Simulation summary

Crystal & Case & Theory & Remark & CN_eff (cation layer 7 from the surface, two-face average) \\
\hline
free-standing α-Ga2O3(10-10) thin film (corundum, R-3c, 13 cation layers) & hkl relative to a 5.0 Å × 5.0 Å × 13.4 Å cell, unpassivated & r²SCAN+rVV10 & not checked against measurements & 5.7 \\